C_O point defect close to the interface of amorphous Al<sub>2</sub>O<sub>3</sub> on amorphous InGaZn<sub>4</sub>O<sub>7</sub> (6.6 Å into the a-InGaZn<sub>4</sub>O<sub>7</sub> from interface 1) was studied in HISS (remark: one site in one model; a metastable level in HSE06; the glass itself may hold the carrier; includes a wider rearrangement of the stack; the same calculation in HSE06 missed its lab check), where its defect level (+1/0) above E<sub>V</sub> of a-InGaZn<sub>4</sub>O<sub>7</sub> equals 2.67 eV, its defect level (0/-1) above E<sub>V</sub> of a-InGaZn<sub>4</sub>O<sub>7</sub> equals 3.23 eV and its defect level (-1/-2) above E<sub>V</sub> of a-InGaZn<sub>4</sub>O<sub>7</sub> equals 2.55 eV.
In_Hf point defect close to the interface of amorphous HfO<sub>2</sub> on amorphous InGaZn<sub>4</sub>O<sub>7</sub> (d = 0.6 Å from interface 2 into a-HfO<sub>2</sub>, local coordination 7 × O) was studied in TASK (remark: one site in one model; a metastable level in HSE06; not converged with the cell's size; the same calculation in HSE06 missed its lab check), where its defect level (0/-1) above E<sub>V</sub> of a-InGaZn<sub>4</sub>O<sub>7</sub> equals 0.15 eV.